Relaxed structures from a DFT study of the reaction Al(CH3)3(g) + H* → Al(CH3)2* + CH4(g) (exchange with a surface group; the molecule's C atom bonds to the surface group's H atom, and the rest of the molecule stays on the surface) at a surface In atom on H-covered InN(0001)

They can include metastable forms and reference structures, such as a clean host or a free molecule. Learned potentials proposed many of the starting structures, and made any amorphous part.

A slab (AlB3C3F9H27In48N48), relaxed in r2SCAN+rVV10 with the first 45 atoms held:
139
Lattice="12.2549 0 0 -6.1275 10.6131 0 0 0 30" pbc="T T F"
F 3.507 1.156 6
F 9.5 2.459 6
F -0.753 3.46 6
F -2.62 4.693 6
F 3.373 5.997 6
F 5.375 6.998 6
F 3.507 8.231 6
F -2.754 9.535 6
F -0.753 10.536 6
B 4.085 0 6.457
B -2.042 3.538 6.457
B 4.085 7.075 6.457
H 10.213 0 6.987
H 1.021 1.769 6.987
H 7.149 1.769 6.987
H 4.085 3.538 6.987
H 1.021 5.307 6.987
H 7.149 5.307 6.987
H -2.043 7.075 6.987
H -5.106 8.844 6.987
H 1.021 8.844 6.987
N 4.085 0 7.997
N 10.213 0 7.997
N 1.021 1.769 7.997
N 7.149 1.769 7.997
N -2.042 3.538 7.997
N 4.085 3.538 7.997
N 1.021 5.307 7.997
N 7.149 5.307 7.997
N -2.043 7.075 7.997
N 4.085 7.075 7.997
N -5.106 8.844 7.997
N 1.021 8.844 7.997
In 2.042 0 8.685
In 8.17 0 8.685
In -1.021 1.769 8.685
In 5.106 1.769 8.685
In 2.042 3.538 8.685
In 8.17 3.538 8.685
In -1.021 5.307 8.685
In 5.106 5.307 8.685
In -4.085 7.075 8.685
In 2.042 7.075 8.685
In -1.021 8.844 8.685
In 5.106 8.844 8.685
N 5.106 1.773 10.847
N 11.234 1.765 10.849
N 2.043 3.54 10.829
N 8.168 3.542 10.847
N -1.018 5.308 10.849
N 5.11 5.303 10.841
N 2.037 7.074 10.843
N 8.167 7.077 10.827
N -1.019 8.84 10.848
N 5.11 8.848 10.84
N -4.093 10.61 10.848
N 2.047 10.611 10.826
In 1.023 1.771 11.545
In 7.153 1.767 11.537
In -2.049 7.074 11.544
In 4.087 7.077 11.542
In 1.025 8.844 11.547
In 4.081 -0.001 11.55
In -2.043 3.537 11.558
In 4.085 3.544 11.55
In 1.024 5.307 11.554
In 7.146 5.311 11.553
In 7.144 8.84 11.558
In 4.088 10.607 11.553
N 1.027 1.779 13.693
N 7.16 1.763 13.681
N 4.079 3.549 13.698
N 10.212 3.535 13.747
N 1.032 5.304 13.706
N 7.145 5.323 13.699
N -2.058 7.071 13.693
N 4.088 7.079 13.705
N 7.141 8.831 13.706
N 1.032 8.853 13.693
N -2.05 10.611 13.735
N 4.085 10.599 13.7
In 8.176 0.005 14.435
In 11.25 1.731 14.394
In 5.127 1.797 14.369
In 2.047 3.535 14.439
In 8.128 3.545 14.389
In -1.005 5.335 14.387
In 5.109 5.308 14.42
In 2.043 7.084 14.405
In -1.004 8.813 14.376
In 5.107 8.843 14.439
In -4.127 10.608 14.393
In 8.166 7.076 14.459
N 5.139 1.785 16.534
N -1.016 8.808 16.545
N 1.998 0.007 16.567
N 8.179 0.013 16.555
N -0.998 1.732 16.566
N 2.049 3.533 16.576
N 8.128 3.542 16.56
N -1.008 5.334 16.576
N 5.118 5.293 16.565
N -4.081 7.077 16.585
N 2.027 7.089 16.555
N 5.116 8.857 16.594
In 4.08 0 16.876
In 10.204 3.525 16.888
In 4.095 7.076 17.176
In 1.043 5.307 17.277
In 1.024 8.878 17.344
In 7.165 1.746 17.395
In 1.03 1.787 17.413
In 4.097 3.525 17.353
In 7.147 5.327 17.4
In -2.071 7.084 17.41
In 7.153 8.827 17.41
In 4.064 10.604 17.403
H 10.206 0.009 19.136
H 1.01 1.808 19.144
H 7.129 1.791 19.124
H 4.145 3.478 19.083
H 1.062 5.349 19.112
H 7.135 5.296 19.133
H 3.716 5.779 19.096
H -1.953 7.064 19.138
H -5.088 8.869 19.143
H 1.017 8.883 19.077
H 2.839 7.468 19.151
C 3.483 6.716 19.613
H 4.323 7.124 20.168
Al 1.938 5.85 20.693
H 2.947 3.457 20.945
H 0.214 7.794 20.869
C 2.347 4.143 21.543
C 0.695 7.088 21.547
H 1.425 3.622 21.82
H -0.094 6.537 22.066
H 1.219 7.681 22.304
H 2.895 4.324 22.475

A slab (AlB3C2F9H23In48N48), relaxed in r2SCAN+rVV10 with the first 45 atoms held:
134
Lattice="12.2549 0 0 -6.1275 10.6131 0 0 0 30" pbc="T T F"
F 3.507 1.156 6
F 9.5 2.459 6
F -0.753 3.46 6
F -2.62 4.693 6
F 3.373 5.997 6
F 5.375 6.998 6
F 3.507 8.231 6
F -2.754 9.535 6
F -0.753 10.536 6
B 4.085 0 6.457
B -2.042 3.538 6.457
B 4.085 7.075 6.457
H 10.213 0 6.987
H 1.021 1.769 6.987
H 7.149 1.769 6.987
H 4.085 3.538 6.987
H 1.021 5.307 6.987
H 7.149 5.307 6.987
H -2.043 7.075 6.987
H -5.106 8.844 6.987
H 1.021 8.844 6.987
N 4.085 0 7.997
N 10.213 0 7.997
N 1.021 1.769 7.997
N 7.149 1.769 7.997
N -2.042 3.538 7.997
N 4.085 3.538 7.997
N 1.021 5.307 7.997
N 7.149 5.307 7.997
N -2.043 7.075 7.997
N 4.085 7.075 7.997
N -5.106 8.844 7.997
N 1.021 8.844 7.997
In 2.042 0 8.685
In 8.17 0 8.685
In -1.021 1.769 8.685
In 5.106 1.769 8.685
In 2.042 3.538 8.685
In 8.17 3.538 8.685
In -1.021 5.307 8.685
In 5.106 5.307 8.685
In -4.085 7.075 8.685
In 2.042 7.075 8.685
In -1.021 8.844 8.685
In 5.106 8.844 8.685
N 8.171 -0.001 10.83
N 2.044 3.536 10.832
N 8.168 3.539 10.849
N 5.112 5.298 10.85
N 8.168 7.077 10.828
N 5.114 8.852 10.847
N -4.091 10.612 10.848
N -1.021 1.766 10.851
N 5.107 1.774 10.852
N -1.023 5.308 10.854
N 2.037 7.077 10.856
N -1.021 8.843 10.853
In 4.08 0.003 11.549
In 1.021 1.767 11.542
In 7.152 1.769 11.539
In 1.02 5.301 11.542
In 7.154 5.31 11.546
In -2.051 7.076 11.541
In 4.095 7.077 11.534
In 1.019 8.852 11.546
In 4.084 10.612 11.544
In 4.083 3.538 11.553
In 10.21 3.534 11.557
In -5.103 8.842 11.552
N 4.075 0.006 13.746
N 1.024 1.77 13.7
N 7.16 1.763 13.694
N 4.074 3.535 13.722
N 1.023 5.291 13.711
N 7.16 5.318 13.701
N -2.065 7.078 13.7
N 4.108 7.076 13.723
N -5.097 8.833 13.707
N 1.02 8.863 13.715
N 4.078 10.61 13.701
N 10.209 3.533 13.758
In 2.043 7.076 14.32
In 8.18 0.016 14.43
In 11.251 1.736 14.394
In 5.133 1.785 14.387
In 2.035 3.52 14.429
In 8.13 3.54 14.396
In -1.022 5.337 14.37
In 5.131 5.287 14.388
In -1.028 8.823 14.372
In 5.127 8.87 14.398
In -4.121 10.61 14.403
In 8.164 7.075 14.462
N 2.042 7.084 16.509
N 1.99 0 16.588
N 8.18 0.011 16.587
N 11.245 1.724 16.576
N 5.152 1.788 16.59
N 2.015 3.525 16.615
N 8.133 3.535 16.579
N -1.03 5.345 16.576
N 5.141 5.281 16.584
N 8.169 7.073 16.599
N -1.04 8.817 16.574
N 5.124 8.881 16.571
In 10.208 3.522 16.9
In 4.059 0.019 16.951
In 4.112 7.081 16.963
In 1.021 5.321 17.184
In 1.018 8.861 17.155
In 4.074 3.534 17.294
In 1.004 1.758 17.437
In 7.174 1.762 17.429
In 7.173 5.319 17.424
In -2.088 7.08 17.421
In 7.15 8.821 17.416
In 4.078 10.605 17.411
H 0.962 5.791 19.041
H 0.988 8.444 19.024
H 7.216 1.716 19.167
H 0.921 1.779 19.173
H 7.173 5.292 19.162
H -1.909 7.079 19.153
H 7.116 8.852 19.153
H 4.049 10.576 19.151
H 3.988 7.983 19.312
H 3.975 6.177 19.372
C 3.553 7.097 19.801
Al 1.578 7.122 19.962
H 3.991 7.137 20.806
H -0.4 7.149 21.592
C 0.687 7.138 21.689
H 0.959 6.258 22.278
H 0.978 8.019 22.268
